Simulation summary

formula, space group, system, theory, work function Φ [eV]
inverse Heusler Fe2CoSi, -, "(111) face, outermost layer a half-occupied layer of Fe, subsurface Fe and Co", r²SCAN, 3.88
Ca2Pt2Al, C2/c, "(001) face, outermost layer a half-occupied layer of Al, subsurface Ca", r²SCAN, 3.10
Zr3InN, Cmcm, "(001) face, outermost layer Zr, subsurface N", r²SCAN, 3.53
Sc5Si2Te, I4/mcm, "(001) face, outermost layer a half-occupied layer of Te, subsurface 2 Sc", r²SCAN, 3.60
Sc2MgPd4Al, P4/mmm, "(100) face, outermost layer ScPd2Al, subsurface ScMgPd2", r²SCAN, 4.00
ordered Fe3Ge0.5Si0.5, P4/mmm, "(100) face, outermost layer Fe3Ge, subsurface Fe3Si", r²SCAN, 4.68
Sr4Ca3Mg, P4/mmm, "(101) surface, ending in Ca over Ca", r²SCAN, 2.88
MnIr5, P2/m, "(10-1) face, outermost layer Ir, subsurface Ir, Ir, Ir and Ir", r²SCAN, 5.15
TaV4W, F-43m, "(311) face, outermost layer V, subsurface W", r²SCAN, 4.08
ZnMn2Te4, Fd-3m, "(100) face, outermost layer 2 Te, subsurface 2 Mn", r²SCAN+rVV10, 5.17
YCr2Al20, Fd-3m, "(111) face, outermost layer Y, subsurface 3 Al", r²SCAN, 3.94
La2Rh6B, Fm-3m, "(100) face, outermost layer a half-occupied layer of La2Rh2, subsurface Rh4B", r²SCAN, 2.82
Sc2HfAlC, P4/mmm, "(001) face, outermost layer HfAl, subsurface Sc2C", r²SCAN, 3.55
AgSn2Sb3, Cc, "(010) face, outermost layer AgSnSb2, subsurface Sn2Sb2", r²SCAN+rVV10, 4.57
SrMg4Ga, Cmcm, "(112) face, outermost layer Mg, subsurface Ga", r²SCAN, 3.48
Cu3O2(AsF6), C2/m, "(100) face, outermost layer O, subsurface 2 Cu", r²SCAN+rVV10, 5.76
ScTaN2, P63/mmc, "(10-11) face, outermost layer Ta, subsurface N and Sc", r²SCAN, 3.46
chromium(II) hydride, I4/mmm, "(100) face, outermost layer CrH2, subsurface CrH2", r²SCAN, 3.70
Ti3GeN, Cmcm, "(001) face, outermost layer TiGe, subsurface Ti", r²SCAN, 4.06
PrAuIn, P-62m, "(10-10) surface, ending in Pr over Au", r²SCAN, 3.17
Cr3GaC, Pm-3m, "(110) face, outermost layer a half-occupied layer of Cr, subsurface CrGaC", r²SCAN, 3.51
rock-salt YbS, Fm-3m, "(110) surface, ending in YbS over YbS", r²SCAN, 2.48
AuBe5-type ZrNi5, -, "(110) face, outermost layer ZrNi3, subsurface 2 Ni", r²SCAN, 4.04
BaRuZn2Ga, P4/mmm, "(100) surface, ending in RuZnGa over BaZn", r²SCAN, 4.47